- an isolated pair of neutral B and Ba atoms, lowest electronic state found, relative to the separate atoms: scalar-relativistic MP2 (remark: not checked against measurements; less sure, as one determinant describes the pair poorly) interaction energy at a separation of 2.2 Å -0.585 eV